compound; symmetry; functional; degree of current spin polarization (negative when minority-spin dominated) [%]; smallest principal plasma frequency [eV]; largest principal value of the plasma frequency tensor [eV]; resistivity–MFP product [10⁻¹⁶ Ω m²]; product of bulk resistivity and mean free path along the most favourable axis [10⁻¹⁶ Ω m²]; product of bulk resistivity and mean free path along the least favourable axis [10⁻¹⁶ Ω m²]
cubic ordered Mg0.75Hg0.25; Pm-3m, cubic; r²SCAN; 0.00; 7.81; 7.81; 10.0; 10.0; 10.0